| Formula | Symmetry | Functional | Remark | Result |
|---|---|---|---|---|
| Zr2FeRu | P4/mmm | DFT-r2SCAN | - | bandwidth of the spin-wave dispersion 369 meV; maximum magnon velocity 42 km/s |
| Sc12Co6Al | #204 | DFT-r2SCAN | - | bandwidth of the spin-wave dispersion 317 meV |
| zinc-blende CoO | #216 | DFT-r2SCAN | - | bandwidth of the spin-wave dispersion 59 meV; maximum magnon velocity 17 km/s |
| La3MnAlS7 | #173 | DFT-r2SCAN | - | bandwidth of the spin-wave dispersion 38 meV; maximum magnon velocity 18 km/s |
| CaY12Co6 | #204 | DFT-r2SCAN | - | bandwidth of the spin-wave dispersion 373 meV |
| Ti6Fe5Ir | Immm | DFT-r2SCAN | - | bandwidth of the spin-wave dispersion 476 meV |
| Ba2NiPaO6 | #225 | DFT-r2SCAN | - | bandwidth of the spin-wave dispersion 395 meV; spin stiffness D 2120 meV Å²; exchange stiffness 5.8 pJ/m |
| Sc3FeAu2 | #123 | DFT-r2SCAN | - | bandwidth of the spin-wave dispersion 798 meV; maximum magnon velocity 74 km/s |
| Ti4TaMn5 | P4/mmm | DFT-r2SCAN | - | bandwidth of the spin-wave dispersion 534 meV |
| Fr3KHg2F9 | #164 | DFT-r2SCAN | - | bandwidth of the spin-wave dispersion 1120 meV |
| RbV2Br6 | #12 | DFT-r2SCAN | - | bandwidth of the spin-wave dispersion 57 meV; spin stiffness D 39 meV Å²; exchange stiffness 0.27 pJ/m |
| Ba6Mn5O15 | #155 | DFT-r2SCAN | - | bandwidth of the spin-wave dispersion 61 meV; maximum magnon velocity 16 km/s |
| AgCrOF4 | #2 | DFT-r2SCAN | - | bandwidth of the spin-wave dispersion 478 meV; spin stiffness D 1000 meV Å²; exchange stiffness 4.5 pJ/m |
| Ti6Mn5Ir | Immm | DFT-r2SCAN | - | bandwidth of the spin-wave dispersion 463 meV |
| KGdFeO3 | #63 | DFT-r2SCAN | - | bandwidth of the spin-wave dispersion 28 meV |
| Y4Co2Zn3 | #10 | DFT-r2SCAN | - | bandwidth of the spin-wave dispersion 1040 meV |
| A-site-ordered perovskite AgCu3V4O12 | - | DFT-r2SCAN | - | bandwidth of the spin-wave dispersion 497 meV |
| BiFeCr2O8 | #12 | DFT-r2SCAN | - | bandwidth of the spin-wave dispersion 165 meV; exchange stiffness 2.9 pJ/m |
| Y2TiAl3 | #166 | DFT-r2SCAN | The state that began with all its spins parallel has lost its moments, and lies 22 meV per spin above this order in r2SCAN, which is far less than parallel spins do in the model. So its spins don't follow the model, and none of these values can be relied on | bandwidth of the spin-wave dispersion 246 meV; maximum magnon velocity 170 km/s |
| SrLaMnWO6 | I-4 | DFT-r2SCAN | - | bandwidth of the spin-wave dispersion 100 meV |
| Ni2FeS4 | #227 | DFT-r2SCAN | - | bandwidth of the spin-wave dispersion 247 meV; spin stiffness D 2330 meV Å²; exchange stiffness 15 pJ/m |
| Ag2V2O7 | #43 | DFT-r2SCAN | - | bandwidth of the spin-wave dispersion 79 meV |
| Y3Fe5O12 | #230 | DFT-r2SCAN | - | bandwidth of the spin-wave dispersion 125 meV |
| Mg6NiCoO8 | #123 | DFT-r2SCAN | - | bandwidth of the spin-wave dispersion 120 meV; maximum magnon velocity 25 km/s; minimum spin-wave velocity 0.91 km/s |